Simulation summary

1. ordered Cs0.5Rb0.5Br (space group P4/mmm, tetragonal): r2SCAN average volume per atom 37.9 A^3/atom
2. TaGe (space group P3m1, trigonal): PBEsol average volume per atom 17.2 A^3/atom
3. Zr3CuAl3Ge2 (space group P-62m): PET-MAD-S 1.6 (machine-learned potential) formation energy from the elements -0.62 eV per atom
4. GaAl2P2As (space group I-4m2): GFN1-xTB (tight binding) K0 68 GPa
5. CuIr2Y2 (space group Immm, orthorhombic), under uniaxial strain of -3% in the [010] direction: HSE06 (remark: without LO-TO splitting) ω_max(Γ) 206 cm-1
6. lithium tetraselenophosphate (space group Pmn2_1, orthorhombic), 6 GPa: MACE-MPA-0 (machine-learned potential) average volume per atom 20.1 A^3/atom
7. PbCdCu2S4 (space group I-42m, tetragonal): HSE06 (remark: doubtful) calculated bandgap energy 0.28 eV
8. InMn2AgTe4 (space group I-42m, tetragonal), (001) in-plane biaxial strain of +1.5%: MS0 maximum local spin moment 4.355 μ_B, strain energy 2.148 meV per atom, average in-plane normal stress (+ tensile, − compressive) 0.778 GPa
9. Hf3Se (space group Cmcm, orthorhombic): HSEsol calculated bandgap energy 0.00 eV
10. In4CuP4Se (space group R3m, rhombohedral): MACE-MPA-0 (machine-learned potential) (remark: without LO-TO splitting) ω_max(Γ) 327 cm-1
11. Ba2InPO6 (space group Fm-3m): HSE06 CBM effective mass 0.24 m_e
12. RuTiO3 (space group R-3, rhombohedral): MACE-MPA-0 (machine-learned potential) (remark: doubtful: it relaxed to a cell whose proportions differ from the given one's by over 8%) lowest optical phonon frequency at Γ (imaginary shown as negative) 118.2 cm-1
13. Al3GaIn4P8 (space group I-4m2, tetragonal): r2SCAN lowest optical phonon frequency at Γ (imaginary shown as negative) 58.29 cm-1, average lattice thermal conductivity at room temperature 32.11 W/(m K), phonon thermal conductivity κph in the plane normal to c at room temperature 33.33 W/(m K), lattice contribution to the c-axis thermal conductivity at room temperature 29.68 W/(m K), κl,avg (300 K, no isotope scattering) 32.33 W/(m K)
14. CaSb2 (space group P21/m): MS0 average volume per atom 28.2 A^3/atom
15. GeN (space group Pnnm): LDA average volume per atom 14.1 A^3/atom
16. ZnMgK2As2 (space group P-4m2, tetragonal): PBEsol GH 19.67 GPa, Hill-averaged Young's modulus 48.21 GPa, elastic constant C11 73.16 GPa, elastic constant C12 12.33 GPa, elastic constant C13 15.78 GPa